First-principles data

We ran mBEEF on rhombohedral AsCTa$_{2}$ in R3m and found that its average volume per atom is 13.7 Å3/atom. We ran PET-OMat-S (machine-learned potential) on MoW2AlN4 in P3m1 and found that its compression modulus is 256 GPa. When tetragonal B$_{3}$CFe$_{4}$Y$_{4}$ in I4mm is calculated with HSE06 hybrid DFT, the average volume per atom is 15.8 Å3/atom. When monoclinic Nb$_{3}$S$_{10}$V in Pm is calculated with GW (G0W0@HSE06), the computed VBM–CBM gap is 1.21 eV. We ran HSEsol on tetragonal Al$_{4}$GaSb$_{5}$ in I$\bar{4}$m2 and found that its computed minimum direct band gap is 1.432 eV. As measured, Al0.8Ga0.2Sb (alloy, F-43m) has a band gap of 1.49 eV (300 K, cast ingot, p-type 8.6e17 to 2.8e18 cm-3, optical). When rhombohedral I$_{6}$In$_{2}$NaY in R3 is calculated with SevenNet-0 (machine-learned potential), the average volume per atom is 44.6 Å3/atom. We ran vdW-DF-cx on orthorhombic ZnSiN2 in Pna21 (+3.6% shear strain between [001] and [100]) and found that its elastic strain energy is 3.764 meV atom⁻¹ and its shearing stress (τ) is 3.194 GPa. We ran LDA+U on Sc2ZnSnO6 in R3 (remark: without LO-TO splitting) and found that its highest phonon wavenumber at q = 0 (without LO–TO splitting) is 652 cm-1. We ran r2SCAN+D3(BJ) on orthorhombic F$_{6}$NO$_{2}$Ru in Cmmm (at a pressure of 4.5 GPa) and found that its net magnetic moment μ is 0.30 μB per atom. We ran DD-RSH-CAM on MgBi2HfO6 in R3 (+4.5% shear strain between [11-20] and [0001]) and found that its computed minimum direct band gap is 5.370 eV. When monoclinic BiS$_{2}$Se$_{2}$Tl$_{2}$Y in P2/m is calculated with r2SCAN meta-GGA, the crystal density is 6.803 g cm⁻³, the average nearest-neighbour interatomic distance is 2.930 Å, the a-axis lattice constant is 7.216 Å, the length of lattice vector b is 4.135 Å, the lattice parameter c is 7.969 Å and the interaxial angle β in the conventional cell is 107.6 °. We ran DFT-LDA on hexagonal Cu$_{3}$Ir in P$\bar{6}$m2 and found that its density of states within about 0.2 eV of the Fermi energy is 0.622 states/eV per atom.